Computed values

We ran PBEsol on a sheet of cupric iodide (CuI₂) and found that its electronic DOS in a window of about ±0.2 eV centered on the Fermi energy is 0.762 states/eV per atom.
We ran MACE-MPA-0 (machine-learned potential) on hexagonal O₃SnZn₂ in P6₃mc and found that its average volume per atom is 14 Å3/atom.